We ran HSE06 on the C–Sb complex (C_i–Sb_Si) in elemental silicon (most stable geometry for each charge state) (remark: a charge isn't stable at this strain) and found that its ΔE_f at +2% biaxial strain in the (001) plane, lowest-energy defect orientation, q = -1, E_F = E_VBM is -626 meV.